DFT results

compound	symmetry	system	theory	remark	result
SiH₂Cl₂ on the bare aluminum (111) surface	-	coverage 0.91 per nm², reacted: split into SiH2Cl (on Al) and Cl (on Al), 1 Si-Cl bond opened	rev-vdW-DF2	the same calculation in r2SCAN+rVV10 missed its lab check; other products may be lower	reactive adsorption energy from the gas (negative if exothermic) -1.00 eV
amorphous ternary oxide containing indium and gallium in a mole ratio of 1 to 1	-	In atom (neighbours O at 2.08, 2.09, 2.10, 2.12 and 2.22 Å; nearest metal Ga at 2.88 Å; 2.6 Å from the defect) at an O vacancy (charge +1; the missing O was bonded to 3 In and 1 Ga; nearest metals Ga at 1.8 Å, In at 2.3 Å, In at 2.6 Å, In at 2.7 Å and Ga at 3.6 Å)	r2SCAN meta-GGA	a learned potential made the glass; this form is never the stable one in HSE06	atomic s spin population ρs in the PAW sphere 0.002 electrons; α minus β p-electron population in the atom's PAW sphere 0.000 electrons; d spin density integrated over the atom's PAW sphere 0.001 electrons
amorphous Ta₂O₅ surface with OH at an areal density of 4.7 nm⁻²	-	surface O atom (bonded to H and Ta, and to Hf of the adsorbate; 0.9 Å below the adsorbate-free surface's top heavy atom; one of 2 alike) beside the adsorbed product of the step O-HfCl3* + H2O → O-HfCl2(OH)* + HCl (earlier: HfCl4 binds at O-H and loses Cl as HCl), adsorbed at a surface density of 0.79 × 10¹⁴ per cm²	r2SCAN+rVV10	one small patch, and a learned potential made the glass; the surface is metastable, as it has a lower form; the product may have lower forms	interatomic distance between bonded O and H atoms 0.97 Å; interatomic distance between bonded O and Ta atoms 2.09 Å; substrate–adsorbate bond distance d(O–Hf) 2.16 Å
gas-phase oxidative addition Ru(dmbd)(CO)2 + Si2H6 → Ru(SiH3)2(dmbd)(CO)2	-	dmbd: 2,3-dimethylbutadiene	transition-state theory with Eckart tunneling on r2SCAN-D4//ωB97X-D3(BJ)	the same calculation in ωB97M-V missed its lab check on rates; overstated, as the saddle lies below the reactants; may be far slower at low pressure; another path may be far faster	log10 of the high-pressure-limit rate constant (cm³ molecule⁻¹ s⁻¹) at 100 °C -12.1; log10 of the high-pressure-limit rate constant (cm³ molecule⁻¹ s⁻¹) at 200 °C -12.8; log10 of the high-pressure-limit rate constant (cm³ molecule⁻¹ s⁻¹) at 300 °C -13.2; log10 of the high-pressure-limit rate constant (cm³ molecule⁻¹ s⁻¹) at 400 °C -13.5
wurtzite GaN	-	nitrogen self-interstitial next to substitutional sulfur on the nitrogen site, charge 0, Cs symmetry, local vibrational mode: the 4th highest of 4, shared by the defect's N and S, in a phonon gap	r2SCAN meta-GGA	-	fraction of the mode's kinetic energy localized on the defect's N atom 0.40; greater of the fractional contributions to the mode kinetic energy from the 2 Ga neighbours 1.87 Å away from the N of the defect 0.15; lesser of the fractional contributions to the mode kinetic energy from the 2 Ga neighbours 1.87 Å away from the N of the defect 0.15; fraction of the mode's kinetic energy localized on the defect's S atom 0.14; fractional contribution to the mode kinetic energy from a Ga neighbour 2.16 Å away from the S of the defect 0.04; vibration angle of the defect's N atom with respect to the c-axis 65 °
amorphous In-Ga-Zn-O (In:Ga:Zn = 2:1:2)	-	Ga atom (bonded to 4 O; 2.49 Å from the defect) at interstitial H (charge -1; as H on metal; nearest metals Zn at 1.6 Å, In at 2.1 Å, Zn at 2.5 Å, Ga at 2.5 Å and Zn at 3.2 Å)	r2SCAN meta-GGA	not checked against measurements; a learned potential made the glass; usually not the lowest form at this charge; includes a lasting rearrangement of the glass; without the cell's charged background, about 0.2 eV higher per unit of positive charge; with the core hole its sign may differ	Ga 1s binding energy shift in the initial-state approximation, relative to the Ga mean in the pristine film 0.33 eV; initial-state ΔBE(Ga 1s) vs. the same atom without the defect 0.12 eV
amorphous In-Zn oxide (In:Zn = 1:5)	-	Zn atom (bonded to 4 O at 1.87 to 2.08 Å), defect-free, quenched sample 1	r2SCAN with semicore states	such values missed their lab check; a learned potential made the glass	QCC C_Q for Zn-67 26.5 MHz
α-Co	-	ruthenium substitutional	RPBE	-	site-projected magnetic moment at the solute, μ_solute 0.5 μ_B; defect-induced change in total magnetic moment -1.4 μ_B
the Al vacancy on Al/Cu-terminated C2/m CuAl(001)	-	ideal cut, lowest-energy termination, cell with β = 125°	RPBE + transition-state theory with r2SCAN vibrations	the same calculation in r2SCAN missed its lab check on pure metals' adatoms; its lowest form is Cu vacancy plus Cu on Al's site	log10 of the [01̄0]-direction defect diffusion coefficient in cm²/s at 300 °C -8.3; lg(δD) for surface mass transport parallel to [01̄0], δD in cm³/s, T = 100 °C, stoichiometric crystal -28.6; lg(δD) for surface mass transport parallel to [01̄0], δD in cm³/s, T = 300 °C, stoichiometric crystal -21.9; lg(δD) for surface mass transport parallel to [01̄0], δD in cm³/s, T = 400 °C, stoichiometric crystal -20.0
thermal ALD of TaN on N-terminated ε-TaN(10-11) from TaCl5, then N2H4	-	doses: 10 Pa for 2 s then 100 Pa for 10 s, with 5 s purges	a mean-field microkinetic model on r2SCAN+rVV10//rev-vdW-DF2 (worse than guessing on published processes)	this model missed its lab check; the model lacks some of a nitride's states, so a lack of growth may be false; no growth of TaN; that may be false, as this functional puts deposition too far uphill; not yet steady	net per-cycle N growth at 200 °C 0.010 atoms/nm²; net per-cycle Ta growth at 200 °C 0.00 atoms/nm²
interstitial H in amorphous In-Ga-Zn oxide (In:Ga:Zn = 4:1:1)	-	174-atom sample no. 2	HSE06 hybrid DFT	a learned potential made the glass; not checked against measurements; the RPA puts such levels lower in energy	thermodynamic transition level (+1/-1) below EC (most favorable site per charge state, only hydride configurations at q = -1) -1.03 eV; depth of the thermodynamic transition level ε(+1/-1) below the CBM, using the most stable site for each charge -0.80 eV
Pt on pristine free-standing 1L h-BN (single atom)	-	adsorption geometry, 72-atom sheet under periodic boundary conditions	HSE06+rVV10 on r2SCAN+rVV10 geometries	-	top filled electronic level, measured from the vacuum level on the side where the atom sits -5.75 eV; energy of the lowest unoccupied state referenced to the atom-side vacuum level -2.87 eV
CH₃O on Br/Mo(110) at an Br precoverage of 5.3 atoms/nm²	-	A = 1.12 nm²	r2SCAN+rVV10//rev-vdW-DF2	the same calculation in rev-vdW-DF2 missed its lab check on clean surfaces; the layer rearranges into a higher form than its reference, and a lower one may exist	formation energy (gas-phase references: CH₄, H₂O, H₂) -0.19 eV; change in adsorption energy relative to the clean surface (positive = weaker binding) 0.37 eV
antipolar orthorhombic (Pbca) ZrO2 with Si on 6.25% of the cation sites	-	stress-free, one quasi-random Zr30Si2O64 cell	r2SCAN+rVV10	-	ECN of Si 4.7; mean bond length at Si sites 1.761 Å; ECN of Zr 6.7; mean bond length at Zr sites 2.145 Å; ECN of O 3.2; mean bond length at O sites 2.097 Å
amorphous In-Ga-Zn-O (In:Ga:Zn = 1:1:4)	-	O atom (of those within 4 Å) whose 1s level changes most at an O vacancy holding two H (charge 0)	HSE06 ΔSCF on r2SCAN geometries	not checked against measurements; a learned potential made the glass; some sites include a lasting rearrangement of the glass	average O 1s chemical shift from the mean oxygen binding energy in the defect-free film (4 sites) -0.02 eV; O 1s core-level binding energy shift relative to the O average in the defect-free film (minimum over 4 sites) -0.39 eV; O 1s binding energy minus its mean over O atoms in the defect-free film, highest of 4 sites 0.47 eV; intersite spread in the chemical shift of the O 1s photoelectron binding energy (1σ, 4 sites) 0.36 eV
gas-phase abstraction reaction of Ga(CH₃)₃ with CH₃ to give Ga(CH₂)(CH₃)₂ and CH₄	-	-	transition-state theory with Eckart tunneling on PW6B95-D3(BJ)//ωB97X-D3(BJ)	-	log10 of the high-pressure-limit rate constant (cm³ molecule⁻¹ s⁻¹) at 100 °C -16.8; log10 of the high-pressure-limit rate constant (cm³ molecule⁻¹ s⁻¹) at 200 °C -15.9; log10 of the high-pressure-limit rate constant (cm³ molecule⁻¹ s⁻¹) at 300 °C -15.3; log10 of the high-pressure-limit rate constant (cm³ molecule⁻¹ s⁻¹) at 400 °C -14.8
reaction AlH2(N(CH3)3)* → AlH(N(CH3)3)* + H* on Al-terminated γ-TiAl(110)	-	-	rev-vdW-DF2	this method missed its lab check	transition-state energy relative to the adsorbed reactant 0.16 eV
thermal ALD cycle Ru(chd)(CO)₃ / purge / H₂O / purge for Ru on Ru(0001)	-	doses: 10 Pa for 2 s then 100 Pa for 10 s, with 5 s purges, chd: 1,3-cyclohexadiene	a mean-field microkinetic model on r2SCAN+rVV10//rev-vdW-DF2 (worse than guessing on published processes)	this model missed its lab check; the model has no sink for the precursor's carbon, so any that stays limits growth; unlimited, CVD-like growth from an endless supply of gas, with solid C favoured	net per-cycle Ru growth at 100 °C 0.19 atoms/nm²; net per-cycle Ru growth at 200 °C 190 atoms/nm²; net per-cycle Ru growth at 300 °C 25000 atoms/nm²; net per-cycle Ru growth at 400 °C 120000 atoms/nm²
CuAu-I ordered In₀.₅Ga₀.₅As	-	interstitial lanthanum diffusion, an ordered alloy, path: the lowest for long-range travel within one plane, charge +3	HSE06 hybrid DFT	a rival form or path lies close; not checked against measurements	lowest eigenvalue of the saddle-point elastic dipole tensor relative to the orientation-averaged ground state (positive for lattice expansion) -2.2 eV; second-largest eigenvalue of the migration dipole tensor P_sad − ⟨Pgs⟩, ground state averaged over its orientations, positive sign for dilation -0.1 eV; largest eigenvalue of ΔPij = Pij(saddle) − ⟨Pij(ground state)⟩ averaged over orientations (positive for lattice expansion) 5.5 eV
Os	P6₃/mmc	isolated 0.41 nm thick (112̄0) slab, 3 monolayers, 300 K, transport along [11̄00]	PBEsol + non-self-consistent spin-orbit coupling on rescaled r2SCAN geometries	not checked against measurements; functionals differ widely on its moments	ballistic conductance per unit width 4.19 G₀/nm; ballistic conductance per unit cross-sectional area 0.793 ×10¹⁵ S/m²; conductance per unit cross section relative to bulk in the ballistic limit 0.726; fraction of bulk conductivity at the same constant scattering time 0.245
amorphous Si3N4 with 4.3 NH2 and 4.3 NH per nm²	-	N atom (bonded to 2 C and Zr, and to Si of the surface) of intact adsorbed Zr(NMe2)4, coverage 0.86 per nm²	r2SCAN ΔSCF on r2SCAN+rVV10 geometries	its lab check passed, but had no case like this; one small patch, and a learned potential made the glass; the surface is metastable, as it has a lower form; partly dissociated, with a bond stretched by over 18%; a bond of the surface opens	N 1s XPS peak position on a binding-energy scale zeroed at the adsorbate-free surface's vacuum level and calibrated with one measured line 403.46 eV; N 1s binding energy shift relative to the substrate peak 2.44 eV; ΔBE_initial(N 1s) vs. substrate peak 2.27 eV; final-state contribution to the N 1s core-level shift relative to the substrate peak 0.17 eV
interstitial H in non-crystalline In-Zn oxide of metal ratio In:Zn = 2:1	-	simulation cell of 168 atoms, sample ID 6	DD-PBE0 + transition-state theory with r2SCAN prefactors	a learned potential made the glass; the activation energy is too high, to judge by measurements	lg(D / cm² s⁻¹) at 100 °C for q = +1 -15.2; lg(D / cm² s⁻¹) at 200 °C for q = +1 -12.5; lg(D / cm² s⁻¹) at 300 °C for q = +1 -10.6; lg(D / cm² s⁻¹) at 400 °C for q = +1 -9.4
a-Al₂O₃ slab with 7.2 surface OH per nm²	-	reaction CHO2* + H* → H2 + CO2* at a full inhibitor layer of HCOOH (bound by HCOOH + OH* → CHO2* + H2O; 4.5 per nm²), supercell area of 1.11 nm²	transition-state theory on optB88-vdW//r2SCAN+rVV10	r2SCAN+rVV10 missed its lab check on layers' densities and losses; a product that is written as adsorbed lies loose; one patch of a glass that a learned potential made; other bonds change too; the initial surface has a lower form; the loss may only thin the layer; the slab has a lower form; with estimated vibrations	common logarithm of the net per-site reaction rate in s⁻¹ at 150 °C, competition from other reactions ignored -8.8; common logarithm of the net per-site reaction rate in s⁻¹ at 250 °C, competition from other reactions ignored -4.6; common logarithm of the net per-site reaction rate in s⁻¹ at 350 °C, competition from other reactions ignored -1.7; common logarithm of the net per-site reaction rate in s⁻¹ at 450 °C, competition from other reactions ignored 0.4
atomic O adsorbed on Mo/N-terminated β-Mo2N(001)	-	-	rev-vdW-DF2	-	total net Bader charge summed over the adsorbate atoms -1.05 e; work function change upon adsorption at one adsorbate per 1.08 nm² 0.07 eV; upper end of the adsorbate's harmonic vibrational spectrum 475 1/cm